DFT results

Within rev-vdW-DF2, a two-dimensional (2D) nanosheet of GeSb₂Se₄ (isotropic in-plane strain of +2%) is found to have a strain energy per atom of 5.078 meV per atom and a mean in-plane 2D stress (positive = tensile) of 2.095 N/m.
Within LDA, stannite Cu₂CdGeSe₄ (biaxially strained by -1.2% in the (001) plane) is found to have a strain energy per atom of 1.586 meV per atom and a mean in-plane stress σ∥ (positive = tensile) of -0.957 GPa.